formula	space group	case	method	remark	result
gas-phase dissociative ionization e⁻ + Ru(CNMe) → Ru⁺ + CNMe + 2 e⁻	-	CNMe: methyl isocyanide	r2SCAN-D4//ωB97X-D3(BJ)	not checked against measurements; an atom's spin-orbit lowering may be too small	thermodynamic threshold (T = 0 K) 9.70 eV
amorphous InGaZnO4	-	O atom (bonded to 1 In, 1 Ga and 2 Zn; 3.68 Å from the defect) at an O vacancy holding one H (charge +1; as H on metal; the missing O was bonded to 2 In and 1 Zn; nearest metals In at 2.1 Å, In at 2.1 Å, Zn at 2.3 Å, Ga at 2.9 Å and Zn at 3.1 Å)	r²SCAN	such values missed their lab check; a learned potential made the glass; the structure isn't a minimum in HSE06	¹⁷O quadrupolar coupling constant C_Q -3.10 MHz; EFG tensor asymmetry 0.88
the gas-phase silylation Ni(CH2CHCH2)2 + Si2H6 → Ni(CH2CHCH2)(SiH3) + SiH3CH2CHCH2	-	-	transition-state theory with Eckart tunneling on ωB97M-V//ωB97X-D3(BJ)	not checked against measurements; overstated, as the saddle lies below the reactants	common logarithm of the high-pressure limiting rate coefficient in cm³ molecule⁻¹ s⁻¹ at 100 °C -19.4; common logarithm of the high-pressure limiting rate coefficient in cm³ molecule⁻¹ s⁻¹ at 200 °C -16.9; common logarithm of the high-pressure limiting rate coefficient in cm³ molecule⁻¹ s⁻¹ at 300 °C -16.2; common logarithm of the high-pressure limiting rate coefficient in cm³ molecule⁻¹ s⁻¹ at 400 °C -15.9
splitting of chemisorbed HCHO into adsorbed HCO and a hydrogen adatom on Al-terminated RuAl(100)	-	-	rev-vdW-DF2	not checked against measurements	reaction energy for separately adsorbed reactants and products 0.58 eV
gas-phase dissociative electron attachment e⁻ + AlMeCl2 → AlCl2 + CH3⁻	-	-	B2GP-PLYP-D3(BJ)//ωB97X-D3(BJ)	not checked against measurements	thermodynamic threshold (T = 0 K) 3.54 eV
baddeleyite (ZrO2)	-	N-on-O substitution complexed with a Ge-on-Zr substitution, charge -1, at a 4-fold site of O, C1 symmetry	PBEsol at r2SCAN's lattice	-	bond length r(N–Ge) in the defect centre 1.875 Å
wurtzite-structure ZnO with 8.33% of its cation sites occupied by Mg	-	stress-free, one quasi-random Zn44Mg4O48 cell, single domain	HSE06	the same calculation in r2SCAN+rVV10 missed its lab check	piezoelectric charge constant d33 10.4 pm/V; piezoelectric charge constant d31 -5.0 pm/V; piezoelectric charge constant d15 -9.9 pm/V; d33,f of a substrate-clamped film along the c axis 5.58 pm/V
free-standing (01-11) film of 6 cation layers cut from hexagonal (P-3m1) La2O3	-	indexed on a 3.9 × 3.9 × 6.1 Å cell, in-plane lattice relaxed, with areas as cut, bare	one-shot HSE06 on r2SCAN+rVV10 orbitals and geometries	not checked against measurements; the k-mesh can miss a band edge	two-surface average ionization energy (IE) 5.88 eV; χ (mean of both faces) 1.05 eV; computed energy gap (counting any surface states) 4.8 eV
the gas-phase dissociative electron attachment e⁻ + AlMe2(AsH3) → AlMe(AsH3)⁻ + CH3	-	-	CCSD(T)//ωB97X-D3(BJ)	not checked against measurements	thermodynamic threshold (T = 0 K) 1.95 eV
Al0.67Sc0.33N with 18.8% cation-site Ge doping compensated by 6.25% cation-site vacancies in the layered-hexagonal (h-BN-type) phase, layers held planar	-	stress-free, one quasi-random Al20Sc16Ge9N48 cell	r2SCAN+rVV10	-	N effective coordination number 4.0; mean bond length around N 1.994 Å
Si(001)-(2×1):Cl surface, apart from the reacting sites	-	reaction H* + H* → H2(g) (recombinative desorption) at the two atoms of one dimer (Si-H and Ge-H), 2.36 nm² cell	transition-state theory on ωB97M-V//r2SCAN+rVV10	r2SCAN+rVV10 missed its lab check on barriers; a higher saddle may lie on the way; other bonds change too; the surface rearranged as it relaxed	log₁₀ of the first-order rate constant for barrier crossing at 400 °C, in s⁻¹ -4.8; log₁₀ of the first-order rate constant for barrier crossing at 600 °C, in s⁻¹ -0.6; log₁₀ of the first-order rate constant for barrier crossing at 800 °C, in s⁻¹ 2.1; log₁₀ of the first-order rate constant for barrier crossing at 1000 °C, in s⁻¹ 3.9
Langmuir–Hinshelwood step WOCl4* + Si(CH3)3* → WOCl3* + SiCl(CH3)3* on W(110)	-	-	r2SCAN+rVV10//rev-vdW-DF2	this method puts whole depositions too far uphill	reaction energy for separately adsorbed reactants and products 0.53 eV
BH2Cl on the (111) surface of rhodium	-	-	rev-vdW-DF2	this method missed its lab check; some starts fell apart, so it may be short-lived	adsorption energy, with more negative values meaning stronger binding -2.28 eV; formation energy (gas-phase references: BH3, HCl, H2) -3.23 eV
reaction 2 Ni(iPr-dad)2(g) + 2 SiHCl3(g) → Ni2Si(s) + 2 iPr-dad(g) + SiCl4(g) + 2 CH3CHCH2(g) + 2 CH2CCH2(g) + 4 HCN(g) + 4 H2(g) + 2 HCl(g)	-	iPr-dad: 1,4-diisopropyl-1,4-diazabutadiene	rev-vdW-DF2	this method missed its lab check, putting depositions too far uphill	electronic energy change of the reaction, ΔE 12.86 eV; Gibbs free energy of reaction at 200 °C and 1 bar partial pressure of each gas 1.20 eV; Gibbs free energy of reaction at 300 °C and 1 bar partial pressure of each gas -0.88 eV; Gibbs free energy of reaction at 400 °C and 1 bar partial pressure of each gas -2.96 eV
Al(111) substrate with a pseudomorphic Co coating	-	-	rev-vdW-DF2	the same calculation in r2SCAN+rVV10 missed its lab check on wetting	energy change per atom on transferring metal from its unstrained bulk to monolayer 1 (negative when it wets) 0.66 eV; energy per atom to add ML 2, referenced to strain-free bulk metal 0.30 eV; energy per atom to add ML 3, referenced to strain-free bulk metal 0.39 eV; change in surface energy on adding the first monolayer, relative to the bulk metal 1.48 J m-2; binding energy per atom of the first monolayer relative to free atoms (positive = bound) 4.51 eV; energy per atom for the first ML to go subsurface, under the outermost substrate layer -1.12 eV
SrAu5	P6/mmm, #191	r2SCAN structure	r2SCAN + Boltzmann transport with a constant mean free path	not checked against measurements	orbital MR (B ⊥ I, Bλ = 100 T nm, three-axis average) 3.5 %; orbital MR (B ⊥ I, Bλ = 1000 T nm, three-axis average) 64 %; ordinary (orbital) longitudinal magnetoresistance averaged over three axes at a field–mean-free-path product of 100 T nm 1.8 %; ordinary (orbital) longitudinal magnetoresistance averaged over three axes at a field–mean-free-path product of 1000 T nm 28 %
non-crystalline Al2O3 with 7.2 surface OH groups per square nanometer	-	reaction benzotriazole → C6H4N3* + H* (by N-H scission), 1.11 nm² cell, gas at 10 Pa	transition-state theory on rev-vdW-DF2//r2SCAN+rVV10	this method missed its lab check on sticking probabilities; a higher saddle may lie on the way; includes a surface proton's move; one patch of a glass that a learned potential made; other bonds change too; the slab has a lower form; with estimated vibrations	log10(k/s⁻¹) from the adsorbed state at 250 °C 6.9
amorphous oxide with a metal composition of In:Ga:Zn = 4:2:3	-	Zn atom (bonded to 4 O at 1.93 to 2.06 Å), defect-free, quenched sample 4	r2SCAN with semicore states	such values missed their lab check; a learned potential made the glass	⁶⁷Zn quadrupole coupling C_Q (eQV_zz/h) 24.2 MHz
gaseous Ru(CO)3(N2)⁺	-	doublet, cation of: tricarbonyl(dinitrogen)ruthenium	ωB97X-D3(BJ)	-	ZPE correction 0.908 eV
Mg segregated at the Σ5 (210)[001] symmetric tilt grain boundary in fcc Ir	-	substituting for Ir 1.8 Å from the boundary plane, one solute atom per 0.83 nm²	r²SCAN	this method missed its lab check	segregation energy relative to a substitutional site in bulk Ir (negative = favorable segregation) -0.25 eV
monoclinic ZrO2 of space group P21/c doped with Ga at a 12.5% cation-site fraction and F at a 6.25% anion-site fraction	-	stress-free, one quasi-random Zr28Ga4O60F4 cell	r²SCAN	not checked against measurements	energy relative to the polar orthorhombic Pca2_1 phase -37.9 meV per formula unit
amorphous In2O3	-	O atom (neighbours In at 2.04 Å (which has 4 O), In at 2.08 Å (6 O), In at 2.15 Å (5 O); 2.31 Å from the defect) at an O vacancy (charge 0; the missing O was bonded to 4 In; nearest metals In at 1.8 Å, In at 2.0 Å, In at 2.6 Å, In at 3.0 Å and In at 3.7 Å)	r²SCAN	not checked against measurements; a learned potential made the glass; it may ionize in a larger cell; with the core hole its sign may differ	ΔE_B(O 1s, initial state) with respect to the pristine-film O average 0.49 eV; defect-induced initial-state shift in the O 1s binding energy of the same atom 0.59 eV
polar orthorhombic (Pca21) HfO2 with Ti on 9.38% of the cation sites	-	stress-free, one quasi-random Hf29Ti3O64 cell, uniform polarization reversal with the polar and spacer layers swapping roles	r²SCAN	the same calculation in r2SCAN+rVV10 missed its lab check; real films switch at far lower fields	intrinsic coercive field from max. dE/dP along the path, forward switching 15.2 MV/cm; ideal coercive field from the steepest point of the switching energy profile, backward 15.1 MV/cm
gas-phase reaction V(NtBu)F3 → V(NtBu)F2 + F	-	-	a collision-limit estimate on PBE0-D3(BJ)	not checked against measurements	log10(k∞,max/s⁻¹) at 200 °C -34.4; log10(k∞,max/s⁻¹) at 300 °C -25.2; log10(k∞,max/s⁻¹) at 400 °C -18.8
the gas-phase silylation NiCl2 + SiH4 → Ni(SiH3)Cl + HCl	-	-	PW6B95-D3(BJ)//ωB97X-D3(BJ)	not checked against measurements; the saddle lies below the separated products	enthalpy of activation at 298 K (triplet pathway, from separated reactants) 102.6 kJ/mol
V_O filled by two H in amorphous In-Ga-O, In:Ga = 1:1	-	-	DD-PBE0	a learned potential made the glass; not checked against measurements	standard deviation among sites of the thermodynamic charge transition level (+2/0) 0.22 eV; SD of the (+2/0) CTL over sites, with any downhill hop taken in both charge states 0.25 eV
NH2/NH-terminated a-Si3N4 (4.3 and 4.3 nm⁻², respectively) versus OH-terminated a-SiO2 (4.1 nm⁻²)	-	initial uptake of Mo(C6H6)2 with no inhibitor, precursor at 10 Pa	transition-state theory on optB88-vdW//r2SCAN+rVV10 (no better than guessing on published processes)	r2SCAN+rVV10 missed its lab check on sticking probabilities; first steps on ideal surfaces, not a film's selectivity; one patch of a glass that a learned potential made; the limits are for a further step that takes 1 s or no time; the slab has a lower form; this approach missed its lab check on selectivity; uptake on Si3N4 may be too low; uptake on SiO2 may be too low	lower-bound log₁₀ uptake-rate ratio, Si3N4/SiO2, at 150 °C -17.5; lower-bound log₁₀ uptake-rate ratio, Si3N4/SiO2, at 250 °C -14.5; lower-bound log₁₀ uptake-rate ratio, Si3N4/SiO2, at 350 °C -12.3; upper limit of the base-10 logarithm of the uptake rate on Si3N4 relative to SiO2 at 150 °C -11.6; upper limit of the base-10 logarithm of the uptake rate on Si3N4 relative to SiO2 at 250 °C -6.9; upper limit of the base-10 logarithm of the uptake rate on Si3N4 relative to SiO2 at 350 °C -3.7
MFM capacitor of o-phase (Pca21) HfO2 (001) with its TaN(001) top and bottom electrodes shorted	-	8 cation planes thick, rock-salt TaN strained to fit the film, abrupt single-domain model, polarization counted from cubic fluorite	LDA on r2SCAN+rVV10 geometries	the same calculation in r2SCAN+rVV10 missed its lab check; the electrode is strained by up to 6.4%; an electrode reconstructed; includes any change in the interface's bonding	ΔΦ_B for electrons (P away from electrode − P toward electrode) 0.68 eV
gas-phase ion-pair formation e⁻ + Mo(CO)2(CNMe) → Mo(CO)(CNMe)⁻ + CO⁺ + e⁻	-	CNMe: methyl isocyanide	PBE0-D3(BJ)//ωB97X-D3(BJ)	not checked against measurements	thermodynamic threshold (T = 0 K) 15.55 eV
stepped (000-1) surface of 4H-SiC (bilayer step height), all other surface sites capped by H	-	reaction SiH2Cl2(g) → SiHCl2* + H* (dissociative adsorption; SiHCl2 goes to the C atom and H to the Si atom) at an atom of a step's edge and a top atom bonded to it (bare Si and bare C), 2.62 nm² cell	r2SCAN+rVV10	-	Si–C distance for the bond formed in the reaction, in the product 1.84 Å; H–Si distance for the bond formed in the reaction, in the product 1.49 Å
reaction Ti(CH3CH(CH3)O)3N* → Ti(CH3CH(CH3)O)2N* + CH3CH(CH3)O* on N/Ti-terminated TiN(100)	-	-	harmonic transition-state theory on optB88-vdW//rev-vdW-DF2	the same calculation in rev-vdW-DF2 missed its lab check on barriers	log₁₀ of the forward rate constant k_f (s⁻¹) at 200 °C 1.1; log₁₀ of the forward rate constant k_f (s⁻¹) at 300 °C 3.2; log₁₀ of the forward rate constant k_f (s⁻¹) at 400 °C 4.6; log10 of the backward rate constant in site⁻¹ s⁻¹ at 300 °C and unit coverages 8.6
gaseous Ir(SiH3)(CO)3	-	name: tricarbonyl(silyl)iridium	ωB97M-V//ωB97X-D3(BJ)	not checked against measurements	ionisation energy (vertical) 8.60 eV; adiabatic ionization energy 8.23 eV; electron affinity at the fixed neutral geometry 1.46 eV; adiabatic electron affinity (AEA) 1.87 eV; anion VDE 2.65 eV